Simulation summary

According to HSE, Mg<sub>2</sub>Zn<sub>4</sub>SSe<sub>2</sub>Te<sub>3</sub> (space group Pm, no. 6) has a calculated bandgap of 2.05 eV.

At the PET-MAD-S 1.6 (machine-learned potential) level, BeCd<sub>2</sub>Te<sub>3</sub> (space group P3m1, no. 156) shows an orientation-averaged phonon thermal conductivity at room temperature of 3.896 W/(m K), a lattice thermal conductivity perpendicular to the c axis at room temperature of 4.085 W/(m K), a c-axis κ<sub>lat</sub> at room temperature of 3.518 W/(m K) and an orientation-averaged phonon thermal conductivity at room temperature for isotopically pure material of 3.967 W/(m K).

At the HSE level, K2SnWO6 (space group Fm-3m) shows a calculated bandgap of 4.48 eV.

At the GGA-PBEsol level, Au3PS4 (space group I-42m) shows an electronic DOS in a window of about ±0.2 eV centered on the Fermi energy of 0.073 states/eV per atom.

According to PBEsol+SOC, HfAu<sub>3</sub> (space group I4/mmm, no. 139) has an electronic DOS in a window of about ±0.2 eV centered on the Fermi energy of 0.486 states/eV per atom and an average Fermi velocity of 5.891 10⁵ m/s.

According to r²SCAN, RbAgMgCl<sub>4</sub> (space group I4mm, no. 107) has an E<sub>form</sub> of -1.65 eV per atom.

According to HSE, AgInSnO<sub>4</sub> (space group I-4, no. 82) has a calculated bandgap of 1.92 eV.

According to GW (G₀W₀@r²SCAN), ordered Sn<sub>0.25</sub>Ge<sub>0.75</sub>S<sub>2</sub> (space group P-4, no. 81) (in the unit cell of SnGe<sub>3</sub>Se<sub>8</sub>) has a calculated bandgap of 3.77 eV.

According to r²SCAN, HfTiCu (space group P4/mmm, no. 123) has a phonon-limited basal-plane resistivity at room temperature of 38.52 uOhm cm, a phonon-limited resistivity along the c axis at room temperature of 64.45 uOhm cm, an e-ph coupling constant of 0.367 and an electronic mean free path at room temperature of 5.076 nm.

According to PET-OMat-S (machine-learned potential), MgLaCu2 (space group P63/mmc) has an atomic volume of 20.7 Å^3/atom.

At the HSE level, Pb<sub>4</sub>ZnS<sub>4</sub>Te (space group Imm2, no. 44) shows a calculated lowest direct bandgap of 1.039 eV and a hole eff. mass (directional harmonic avg.) of 0.640 m0.

At the HSE level, Ag2GaScS4 (space group I-4) (on the lattice of Ag2GaAlS4) shows a calculated bandgap of 3.03 eV.

At the r²SCAN level, In<sub>2</sub>Al<sub>4</sub>N<sub>5</sub>As (space group Cm, no. 8) shows an average distance d<sub>avg</sub> from In to the 4 nearest atoms of 2.209 Å.

At the GGA-PBEsol level, B<sub>3</sub>P<sub>2</sub>Bi (space group P3m1, no. 156) shows a stiffness matrix element C33 of 310.0 GPa, a stiffness matrix element C44 of 82.35 GPa, a Poisson's ratio (Voigt–Reuss–Hill average) of 0.209, a longitudinal acoustic velocity (polycrystalline average) of 6.531 km s⁻¹, an isotropic aggregate V<sub>S</sub> of 3.963 km s⁻¹ and a θ<sub>D</sub> from the mean sound velocity of 538.2 K.

At the PET-MAD-S 1.6 (machine-learned potential) level, Ta<sub>4</sub>AlGe (space group I422, no. 97) (remark: without LO-TO splitting) shows a highest Γ-point phonon frequency of 419 1/cm.

According to r²SCAN+D3(BJ)-ATM, Cu<sub>2</sub>CdSiS<sub>2</sub>Te<sub>2</sub> (space group C2, no. 5) (-1% uniaxial deformation along [001]) has a strain-induced change in total energy of 0.346 meV atom⁻¹ and a σ<sub>uniaxial</sub> (tensile > 0) of -0.479 GPa.